formula & system & method & remark & ETS relative to the separated reactants [eV] & transition-state energy difference between the inhibited and uninhibited surfaces (inhibited − uninhibited, each at its best site) [eV] \\
\hline
clean W(110) surface & reaction SiH3(NSi2H6) → SiH3* + NSi2H6* at a full inhibitor layer of butanethiol (bound by BuSH → C4H9S* + ½ H2; 6.1 per nm²), less one molecule per cell,, surface cell area 1.48 nm² & optB88-vdW//r2SCAN+rVV10 & not checked against measurements; other bonds change too; the inhibitors move aside, over an unknown barrier; the reference layer relaxed to a lower form; the top may be a constrained point on the way into the layer & 0.21 & 5.06 \\